DFT results

GaAlFe4Ti2 [Pmma] / r2SCAN meta-GGA (remark: doubtful: the cells may be in different spin or electronic states, so their differences needn't come from the stated change) / density of states within about 0.4 eV of the Fermi level: 0.650 states/eV per atom / spin polarisation near the Fermi level: -15.74 % / largest spin moment on one atom: 2.042 μB
Fe2RhPd [P4/mmm], Li substituting for Pd, 1 in 8 / DFT (PBEsol) / density of states within about 0.4 eV of the Fermi level: 0.888 states/eV per atom / net spin moment of the cell: 0.000 μB / largest spin moment on one atom: 2.833 μB